With rVV10, we obtain for MnGeSe4 (P2/m) a net magnetic moment of 0.44 μB per atom.
With rev-vdW-DF2, we obtain for CrSe2 (P-3m1) a volume of 19.8 Å³ per atom.
Calculations on a neutral Sb monovacancy (V_Sb) (site 2 of 2) in ordered In0.75Ga0.25Sb (C2) (supercell size: 24 atoms, reference: pure elements) with DFT-PBEsol yield a formation energy of 0.82 eV.
With DFT-HSE06, we obtain for the (111) Cs2PoAt6 surface (Fm-3m) (thickness t = 20.7 Å) an electron affinity of 4.17 eV.
Calculations on Ta2NbMoC3 (R3m) with DFT-r2SCAN yield a density of states within about 0.4 eV of the Fermi level of 0.407 states/eV per atom.
With r2SCAN+D3(BJ)-ATM, we obtain for an isolated sheet of PdBr3 (C2/m) (3L) (remark: doubtful: the cells may differ in a second way, such as a distortion that only some of them made, so their differences needn't come from the stated change) a density of states within about 0.2 eV of the Fermi level of 0.780 states/eV per atom.
With SCAN+rVV10, we obtain for neutral interstitial S (S_i) in Sb6S2Te7 (P-1) (supercell size: 30 atoms, reference: pure elements) (remark: doubtful: it includes the strain energy of another functional's geometry) a formation energy of 0.33 eV.
With DFT-PBEsol, we obtain for Se substituting for Mg in MgSiO3 post-perovskite (Cmcm) (8.33% Se) a calculated widest gap near the Fermi level of 3.141 eV and a calculated gap between filled and empty levels of 1.143 eV. When undoped MgSiO3 (enstatite, Pbca) is measured, the band gap is 8.8 eV (300 K, normal-incidence specular reflectance).
Calculations on VNi2Zn (Cmmm) with WC yield a density of states within about 0.4 eV of the Fermi level of 0.722 states/eV per atom.
Calculations on the (11-20) Nb3TiC2Ge2 surface (P3m1) (thickness t = 4.7 Å) with DFT-r2SCAN yield a surface energy of 2.27 J/m².
Calculations on the (100) surface of Ag3Cu4 (I4/mmm) (5.7 Å film) with DFT-r2SCAN yield a surface energy of 1.38 J/m².
With DFT-PBEsol, we obtain for the (110) Nb3Au surface (P4/mmm) (thickness t = 4.8 Å) a work function of 4.43 eV.
Calculations on a neutral Se-on-Sn antisite in Ca2SnSe4 (Cmmm) (28-atom cell) with DFT-r2SCAN yield a mean outward shift of the defect site's first shell of neighbours of -0.036 Å and a largest shift of a host atom of 0.051 Å.
Calculations on Co2Ge3O8 (C2/m) with PET-OMat-S (machine-learned potential) yield a shear modulus (Hill average) of 51.09 GPa, a Young's modulus (Hill average) of 137.1 GPa, a Poisson's ratio (Hill average) of 0.342, a longitudinal speed of sound in a polycrystal of 6.246 km/s, a transverse speed of sound in a polycrystal of 3.060 km/s and an elastic Debye temperature of 462.1 K.
Calculations on the (100) K3OBr surface (P4/mbm) (thickness t = 10.9 Å) with DFT (LDA) yield an electron affinity of 1.33 eV.
Calculations on Pt8Zn3 (C2/m) with DFT-PBEsol yield a formation energy of -0.27 eV per atom.